Computed values

Task: estimate the MACE-MPA-0 (machine-learned potential) result for Mn3PtO (No. 115) (+1.6% strain along the [110] axis, no transverse cell relaxation) (remark: doubtful).
Answer: strain energy 1.408 meV atom⁻¹ and uniaxial stress (tension positive) 1.772 GPa

Q: What does PET-MAD-S 1.6 (machine-learned potential) give for CsH2PO4 (P21/m) (+0.75% biaxial strain in the (001) plane)?
A: The strain energy is 0.300 meV atom⁻¹ and the average in-plane stress (tensile positive) is 0.435 GPa.

Q: What does GFN1-xTB (tight binding) give for In6P4SbAs (No. 5) (+3.6% shear deformation between [100] and [010])?
A: The strain energy is 2.599 meV atom⁻¹ and the shear stress σ_s is 0.855 GPa.

Q: What does PBE give for In3P2As (No. 21) (under uniaxial strain of +1% in the [010] direction)?
A: The strain energy is 0.456 meV atom⁻¹ and the uniaxial stress (tension positive) is 0.527 GPa.

Q: What does PET-OMat-S+D3(BJ) (machine-learned potential) give for In5GaP6 (P3m1) (+1.5% uniaxial strain along [0001], other dimensions held)?
A: The strain energy is 2.270 meV atom⁻¹ and the uniaxial stress (tension positive) is 1.931 GPa.

Q: What does r2SCAN+D3(BJ) give for β-GaSe ((0001) in-plane biaxial strain of -2.25%)?
A: The strain energy is 10.99 meV atom⁻¹ and the average in-plane stress (tensile positive) is -3.133 GPa.

Q: What does r²SCAN give for A7 Sb (under uniaxial strain of +1.5% in the [11-20] direction)?
A: The strain energy is 1.403 meV atom⁻¹ and the uniaxial stress (tension positive) is 0.935 GPa.

Q: What does CHGNet 0.3.0 (machine-learned potential) give for a two-dimensional crystal of SnGeRhVTe6 (biaxially strained in plane by +4.8%)?
A: The strain energy is 17.02 meV atom⁻¹ and the mean normal membrane stress (tension positive) is 1.161 N/m.